Computed values

formula & space group & case & functional & remark & result \\
\hline
ordered Ga$_{0.5}$Al$_{0.5}$N & P3m1, #156 & +1% biaxial strain parallel to (0001), zero out-of-plane strain & PET-OMat-S (machine-learned potential) & - & E$_{strain}$ 3.141 meV per atom; average of the two in-plane principal stresses (tension taken as positive) 4.412 GPa \\
LuF3 & P-3m1 & -3.6% uniaxial strain along [0001], other dimensions held & SevenNet-0 (machine-learned potential) & - & E$_{strain}$ 19.18 meV per atom; σ$_{uniaxial}$ (tensile > 0) -13.22 GPa \\
ordered Na$_{0.4}$Li$_{0.6}$F & I4/mmm, #139 & (001) in-plane biaxial strain of +3% & GGA-PBEsol & - & E$_{strain}$ 5.842 meV per atom; average of the two in-plane principal stresses (tension taken as positive) 2.859 GPa \\
Pb$_{4}$SnSe$_{4}$Te & R3m, #160 & (0001) in-plane biaxial strain of -1.5% & LDA & - & E$_{strain}$ 3.100 meV per atom; average of the two in-plane principal stresses (tension taken as positive) -1.181 GPa \\
Sc$_{2}$O$_{3}$ (scandium oxide) & P$\bar{3}$m1, #164 & uniaxial [11$\bar{2}$0] strain of +3.6%, laterally clamped & GGA-PBEsol & - & E$_{strain}$ 11.56 meV per atom; σ$_{uniaxial}$ (tensile > 0) 9.645 GPa \\
cubic spinel V$_{2}$AlO$_{4}$ & - & under +2.25% shear between [110] and [001] & MACE-MPA-0 (machine-learned potential) & - & E$_{strain}$ -0.197 meV per atom; tangential stress 0.633 GPa \\
CdTiN$_{2}$ & R$\bar{3}$m, #166 & +1.6% biaxial strain parallel to (0001), zero out-of-plane strain & PET-OMat-S (machine-learned potential) & - & E$_{strain}$ 8.693 meV per atom; average of the two in-plane principal stresses (tension taken as positive) 7.203 GPa \\
TiWTe$_{8}$ & P422, #89 & (001) in-plane biaxial strain of +1.2% & GGA-PBEsol & doubtful & E$_{strain}$ 2.587 meV per atom \\